DFT results

- Si(100)-(2×1), with one OH and one H on each dimer, and every OH on the same side of the row, C atom (bonded to H, 2 C and Mg; one of 10 alike) of intact adsorbed MgCp2, coverage 0.85 per nm²: r2SCAN+rVV10 bond length C-H 1.08 Å, bond length C-C 1.42 Å, bond length C-Mg 2.34 Å, height above the adsorbate-free surface's top heavy atom 2.6 Å
- cubic BaPtAs: r2SCAN (remark: without dispersion, so weakly bound layers or chains may lie too far apart) lattice constant a 6.763 Å; vs experimental value: a = 6.716 Å (SrSi2-type derivative)
- gaseous TiF3⁻, singlet, anion of: titanium trifluoride: ωB97X-D3(BJ) Ti-F distance (center to ligand) 1.855 Å, smallest F-Ti-F angle 117 degrees, largest F-Ti-F angle 121 degrees
- α-quartz silicon(IV) oxide, Cu at an interstitial site, net spin 1 μB at charge +2 and 0 μB at charge +1, in a metastable form at charge +1: HSE06 (remark: such values missed their lab check) emission width at 0 K (electron capture at charge +2) 0.59 eV
- wurtzite GaN (space group P63mc), Ta on Ga's site, charge +2, no free-carrier scattering, 1e20 defects/cm³, 300 K, relaxation-time approximation: r2SCAN + T-matrix and Boltzmann transport (remark: this method missed its lab check on dopants that give free carriers; the defect's scattering is probably a little low) phonon frequency (below which 50% of the heat is carried) 2.0 THz, phonon mean free path (below which 50% of the heat is carried) 660 nm
- gaseous Ga(C10H18N3)H2 (C10H18N3 has SMILES CN(C)Cc1ccc(CN(C)C)[n-]1), from the crystal with space group P21/c, 4 formula units per primitive cell, hypothetical packing copied from the Al analogue: rev-vdW-DF2 dipole moment 1.68 D, mean Ga-N bond length 2.243 Å
- cyclo[CH2CH2CH2CH2CH2CH2] adsorbed on Mo(111): detailed balance with unit sticking on rev-vdW-DF2 (remark: this method missed its lab check on binding energies) log10 of the desorption rate constant in s⁻¹ (200 °C) 9.1, log10 of the desorption rate constant in s⁻¹ (300 °C) 10.1, log10 of the desorption rate constant in s⁻¹ (400 °C) 10.8
- zinc blende Al0.67Sc0.33N with Mg on 2.08% of the cation sites and O on 2.08% of the anion sites, stress-free, one quasi-random Al31Sc16MgN47O cell: r2SCAN (remark: not checked against measurements) energy relative to the wurtzite phase 106.3 meV per formula unit
- amorphous In-Ga-Zn-O (In:Ga:Zn = 4:2:3), Zn atom (bonded to 4 O; 3.16 Å from the defect) at an O vacancy (charge 0; the missing O was bonded to 3 In; nearest metals In at 1.6 Å, In at 2.0 Å, In at 2.2 Å, Ga at 3.0 Å and Zn at 3.2 Å): LAK on r2SCAN geometries (remark: such values missed their lab check; a learned potential made the glass) quadrupole coupling C_Q of ⁶⁷Zn 24.6 MHz
- amorphous Ga-Zn oxide (Ga:Zn = 5:1), O vacancy (charge +1; the missing O was bonded to 3 Ga; nearest metals Ga at 1.6 Å, Ga at 2.3 Å, Ga at 2.5 Å, Ga at 2.9 Å and Ga at 3.3 Å): HSE06 on r2SCAN geometries (remark: not checked against measurements; a learned potential made the glass; it may ionize in a larger cell; this form is never the stable one in HSE06) standard deviation of the whole ESR pattern from In, Ga and H hyperfine splittings 122.3 mT, standard deviation of the whole ESR pattern from In, Ga and H hyperfine splittings (without the nucleus that adds most) 7.4 mT, participation ratio of the spin (as a share of a cell of about 170 atoms) 0.022
- fluorinated bixbyite In2O3(111), F areal density 3.4 × 10¹⁴ cm⁻², reaction InBr2* + F* + HBr(g) → InBr3* + HF(g) at a top In atom (originally bonded to 3 O and 3 F), 1.78 nm² cell: ωB97M-V//r2SCAN+rVV10 (remark: not checked against measurements; a state may be metastable) reaction energy of the ligand's uptake -0.45 eV
- gas-phase reaction [La(NHMe)3]2 → 2 La(NHMe)3: ωB97M(2)//PBE0-D3(BJ) (remark: not checked against measurements) dissociation enthalpy at 298 K 203.4 kJ/mol
- HCOOH(a) → CHOH(a) + O(a) on the W(110) facet: r2SCAN+rVV10//rev-vdW-DF2 (remark: not checked against measurements) reaction energy (each species adsorbed separately) -1.36 eV
- bare TiN(100), reaction [C4H9S]* + MoO2Br2 → Br* + [C4H9S]MoO2Br* at a full inhibitor layer of butanethiol (bound by BuSH → C4H9S* + ½ H2; 5.6 per nm²), less one molecule per cell,, 1.78 nm² cell: r2SCAN+rVV10 (remark: not checked against measurements; a higher saddle may lie on the way; from a constrained structure, not a true saddle; the reference layer relaxed to a lower form; the top may be a constrained point on the way into the layer) transition-state energy (relative to the separated reactants) -0.28 eV
- tetragonal (P42/nmc) ZrO2 with Al on 3.12% of the cation sites and F on 1.56% of the anion sites, stress-free, one quasi-random Zr31AlO63F cell: HSE06 (remark: not checked against measurements) shortest edge of the pseudocubic cell 5.070 Å, middle edge of the pseudocubic cell 5.070 Å, longest edge of the pseudocubic cell 5.204 Å
- wet-etch reaction in which aqueous F⁻ breaks the Si-H bond of a Si(GeH3)2(OH)-H cluster modeling SiGe, 3 further explicit waters, etchant at 1 mol/L, associative path: LC-ωPBE-D3(BJ)/SMD//B3LYP-D4 (remark: this method missed its lab check; in ωB97M-V/SMD it lies below a neighboring minimum, so is no barrier from that side) Gibbs energy of the third transition state relative to the separated reactants (2 H transfers, 25 °C) 92.0 kJ/mol
- fluorinated (-111) facet of m-HfO2 (θ_F = 18.3 nm⁻²), O atom (bonded to H and C; donating an H bond to F, donating an H bond to O) of intact adsorbed hexafluoroacetylacetone (enol), coverage 0.76 per nm²: r2SCAN on r2SCAN+rVV10 geometries (remark: the surface is metastable, as it has a lower form; a bond of the surface opens) Bader charge of O (ground state) -1.22 e, Bader charge of O (with the core hole, counting its charge) -0.76 e, adsorbate's gain of Bader electrons with the core hole (which overstates the charge transfer) 0.09
- c-boron nitride, O substitutional on N, net spin 0 μB at charge +1 and 1 μB at charge 0: HISS (remark: one charge is never the lowest (negative U); such values missed their lab check) vertical photoionization energy (electron release from charge 0) 1.77 eV, vertical emission energy if radiative (hole capture at charge 0) 4.88 eV
- the gas-phase dissociative ionization e⁻ + Et2S → CH3CH2SCH2CH2 + H⁺ + 2 e⁻, parent molecule: diethyl sulfide: CCSD(T)//ωB97X-D3(BJ) (remark: not checked against measurements) thermochemical threshold energy at 0 K 17.85 eV
- 2L SnSe2 with antiparallel AbC-AcB stacking order, sites lettered from the bottom, anions in capitals, in an applied vertical field D/ε0, positive upward, atoms held fixed, steps are vacuum above minus below, without the applied field's own drop: rev-vdW-DF2 (remark: not checked against measurements) electrostatic potential step at 2 V/nm 2232.0 mV
- amorphous InGaZnO4 (cooled at 270 K/ps), O atom (bonded to 1 In, 1 Ga and 1 Zn; 3.46 Å from the defect) at an O vacancy holding one H (charge -1; as H on metal; the missing O was bonded to 2 In and 1 Zn; nearest metals In at 1.9 Å, In at 2.0 Å, In at 2.6 Å, Ga at 3.2 Å and Ga at 3.3 Å): r2SCAN (remark: not checked against measurements; a learned potential made the glass; metals trap two of the electrons, and in HSE06 such forms are almost never as stable as charge +1; includes a lasting rearrangement of the glass; without the cell's charged background, about 0.2 eV higher per unit of positive charge; with the core hole its sign may differ) initial-state O 1s binding-energy shift (relative to its element's mean in the defect-free film) 0.18 eV, initial-state O 1s binding-energy shift (relative to the same atom without the defect) 0.16 eV
- Al2O3, recoiling Al atom, corundum structure, bonded to 6 O, 190-atom cell at 0 K, kicked along [0.57 0.43 -1 -0.31], 3° from pointing at a bonded neighbour, on a line that passes 0.1 Å from the O atom 1.9 Å ahead, one trajectory after a recoil of 39.1 eV: PBEsol on r2SCAN geometries (remark: not checked against measurements) energy stored in the relaxed damage 10.60 eV
- H interstitial at the coincidence interface between tetragonal WSi2(110) and Ta-terminated TaN(0001) (WC structure), most stable interstitial site, one solute atom per 0.71 nm², matched at 4:9 surface cells, rotated by 0.2°, TaN strained by 3.1% and 2.3%: r2SCAN (remark: not checked against measurements; an idealized interface, with no sites tried inside the TaN) segregation energy from an interstitial site in bulk WSi2 (negative if bound) -1.48 eV
- 4H-SiC (space group P63mc), Co on Si's site, on the hexagonal site of Si, net spin 4 μB at charge -1 and 3 μB at charge -2: DD-r2SCAN (remark: the spin is unsure; such values missed their lab check) emission width at 0 K (electron capture at charge -1) 0.36 eV, emission width at 0 K (hole capture at charge -2) 0.37 eV